compound  symmetry  system  method  remark  result
diffusion of the pair of substitutional S and a vacancy on Ir sites along the Σ5 (310)[001] symmetric tilt grain boundary in CsCl-type IrAl  -  -  r2SCAN  not checked against measurements  segregation energy relative to the same defect in bulk IrAl (negative = favourable) -1.39 eV
rutile SnO2, clean (110) surface  -  ordered monolayer of the phosphonic acid C12H27O3P (R-PO(OH)2 → RPO3H* + H*, R = dodecyl, H* on a surface anion), molecules packed at 2.33 per nm², 1 to a cell  BEEF-vdW on rev-vdW-DF2 geometries  not checked against measurements; sensitive to the slab's thickness; protons moved, so the layer isn't quite the equation's product  reaction energy per molecule relative to the uncoated surface and gas-phase molecules (negative = favorable) -3.84 eV
zinc-blende SiGe  -  defect pair of B replacing Ge and interstitial F, an ordered alloy, charge -1, spin 1/2, about Cs symmetry, nucleus: B with 4 Si at 2.02 to 2.09 Å, part of the defect, 4.92 Å from the atom with the most spin  HSE06  this charge is never the stable one; probably depends on the cell's size; in a test radical the isotropic part was over 25% off the all-electron value  a_iso(¹¹B) -0.11 MHz; ¹¹B anisotropic hyperfine constant b (A∥ = a + 2b) 0.18 MHz
a-Ga-Zn-O (cation ratio Ga:Zn = 1:5)  -  Zn atom (neighbours O at 1.90, 1.92 and 1.92 Å; nearest metal Zn at 3.12 Å; 2.57 Å from the defect) at an O vacancy (charge +2; the missing O was bonded to 1 Ga and 3 Zn; nearest metals Zn at 2.0 Å, Zn at 2.4 Å, Zn at 2.6 Å, Ga at 2.6 Å and Zn at 3.0 Å)  r2SCAN ΔSCF  not checked against measurements; a learned potential made the glass; without the cell's charged background, about 0.2 eV higher per unit of positive charge  Zn 2p core-level shift (CLS) from the mean Zn binding energy in the pristine film 0.74 eV
gaseous Cu(C2H4)  -  name: (ethylene)copper  binary-encounter-Bethe (BEB) theory on G0W0 levels//ωB97X-D3(BJ)  not checked against measurements  total electron impact ionisation cross-section at 50 eV 10.1 Å²; total electron impact ionisation cross-section at 70 eV 10.6 Å²; total electron impact ionisation cross-section at 100 eV 10.5 Å²; total electron impact ionisation cross-section at 200 eV 8.86 Å²; total electron impact ionisation cross-section at 500 eV 5.77 Å²; total electron impact ionisation cross-section at 1000 eV 3.72 Å²
H-transfer step from adsorbed CH2CHCH to the Rh(100) surface, CH2CHCH* → CH2CCH* + H*  -  -  r2SCAN+rVV10//rev-vdW-DF2  the same calculation in rev-vdW-DF2 missed its lab check  E_a from the adsorbed reactant 0.25 eV
diamond (C)  -  substitutional Au dopant, charge -2, spin 1/2, about Cs symmetry, nucleus: C with 3 C at 1.47 to 1.50 Å and 1 Au at 1.91 Å, 3.07 Å from the atom with the most spin, mean of 2 alike  PBEsol on HSE06 geometries  -  isotropic ¹³C hyperfine coupling constant 2.40 MHz; ¹³C anisotropic hyperfine parameter b (A∥ = a + 2b) 7.42 MHz; ∫(ρ↑ − ρ↓) dV over the atom's Voronoi cell 0.059 electrons
cubic Sc2O3  Ia-3  vacancy on the Sc sublattice, Sc site with O coordination number 6 and average bond distance 2.12 Å, supercell moment 0 μB for charge +1, 1 μB for charge 0  DD-r2SCAN  the spin is unsure; may be a broken-symmetry spin state; such values missed their lab check  luminescence band width at 0 K for capture of an electron by the defect with charge +1 0.63 eV
ferroelectric orthorhombic HfO2  -  defect pair of Ti replacing Hf and interstitial H, charge -2, spin 1/2, about C1 symmetry, nucleus: Hf with 7 O at 2.05 to 2.22 Å, 3.4 Å from the atom with the most spin  DD-PBE0 on HSE06 geometries  the electron may be partly the host's own  ∫(ρ↑ − ρ↓) dV over the atom's Voronoi cell 0.001 electrons
bare molybdenum (110) substrate  -  gain peak (mostly the antisymmetric deformation of CH3 bonded to three Mo) in the infrared difference spectrum (after less before, reacting groups only, field normal to the surface, 20 cm-1 line width) of the step AlMe2(OiPr) → AlMe(OiPr)* + Me*, lateral cell size 1.1 nm²  r2SCAN+rVV10  not checked against measurements; the product may have lower forms  increase in I_IR per cell, reported as one line of the same peak amplitude 2.4 km/mol
gas-phase reaction ZnMe(OEt) → ZnHMe + MeCHO  -  -  PBE0-D3(BJ)  not checked against measurements  entropy of activation at 298 K and 1 bar (one step) 0 J/(mol K)
2H-MoSe2  P63/mmc  interstitial W  DD-RSH-CAM  a lower state may be missing; spin-orbit coupling matters here, and is left out; less sure for a partly filled d or f shell; this method missed its lab check  (3+/2+) charge transition level above the VBM 0.43 eV; (3+/2+) charge transition level below the CBM 0.96 eV; (2+/0) charge transition level above the VBM 0.65 eV; (2+/0) charge transition level below the CBM 0.73 eV